DFT results

## amorphous Hf88Ta12 oxide
r2SCAN results
remark: a learned potential made the glass
static k value: 20.1

## melt-quenched amorphous Si-B-Ca-O (cation ratio Si:B:Ca = 57:30:13)
r2SCAN results
remark: a learned potential made the glass
static k value: 4.68